At the r²SCAN+rVV10 level, the reaction Si-H + NH3 → Si-NH2 + H2 of one molecule with one Si-H bond in hydrogenated amorphous silicon carbonitride (SiCN:H) with 39% H (modelled as Si36N22C28H54) (at one 1.49 Å bond picked for a low product, with the attacked Si bonded to 1 H, 2 N and 1 C, and the leaving H to 1 Si, at the transition state) (remark: the glass is a bond-switching model; other bonds change too) shows a wavenumber of the imaginary mode with the remaining glass immobilised of 466 cm-1, a Si–H distance for the scissile bond (attacked to departing atom) of 2.50 Å, a distance between the attacked Si and the N of the molecule of 1.83 Å, a separation between the incoming molecule's N and the transferred H of 1.19 Å and an internuclear distance r between the leaving and transferred H atoms of 1.13 Å.
According to r²SCAN+rVV10, the reaction P-O + NH3 → P-NH2 + H-O of one molecule with one P-O bond in borophosphosilicate glass with three B and two P to 14 Si (modelled as Si28B6P4O75) (at one 1.56 Å bond picked for a low transition state, with the attacked P bonded to 4 O, and the leaving O to 1 B and 1 P at an angle of 110° to the bond, at the transition state) (remark: the glass is a bond-switching model; other bonds change too; the highest of 2 saddles) has a wavenumber of the imaginary mode with the remaining glass immobilised of 1282 cm-1, a P–O distance for the scissile bond (attacked to departing atom) of 1.57 Å, a distance between the attacked P and the N of the molecule of 1.87 Å, a separation between the incoming molecule's N and the transferred H of 1.31 Å and an O···H distance (leaving atom to transferred atom) of 1.21 Å.
At the r²SCAN+rVV10 level, the reaction B-C + NH3 → B-NH2 + H-C of one molecule with one B-C bond in non-crystalline SiBCN with 8 atom % H (represented by Si<sub>28</sub>B<sub>24</sub>N<sub>54</sub>C<sub>8</sub>H<sub>10</sub>) (at one 1.62 Å bond picked as typical, with the attacked B bonded to 2 N and 1 C, and the leaving C to 3 B and 1 Si at angles of 104°, 113° and 133° to the bond, at the transition state) (remark: the glass is a bond-switching model) shows a wavenumber of the imaginary mode with the remaining glass immobilised of 1114 cm-1, a B–C distance for the scissile bond (attacked to departing atom) of 2.71 Å, a distance between the attacked B and the N of the molecule of 1.50 Å, a separation between the incoming molecule's N and the transferred H of 1.28 Å and a C···H distance (leaving atom to transferred atom) of 1.41 Å.